Computed values

r2SCAN run on MgHgS2 in R3m, #160 finished: ⟨V_Bader⟩(Mg) = 6.5 Å^3, ⟨V_Bader⟩(Hg) = 24.9 Å^3, ⟨V_Bader⟩(S) = 32.9 Å^3
r2SCAN+rVV10 run on RbTlCaCl6 in P312 finished: d_NN(Tl–Cl) = 2.61 Å, d_NN(Ca–Cl) = 2.73 Å, d_NN(Rb–Cl) = 3.24 Å